Within r²SCAN, Be on Ga's site next to F on N's site in wurtzite GaN in P63mc (charge +1, Cs symmetry) is found to have an average distance between the defect Be atom and 3 neighboring N atoms of 1.706 Å, an average distance between the defect F atom and 3 neighboring Ga atoms of 2.114 Å and a total spin magnetic moment of 0 Bohr magnetons.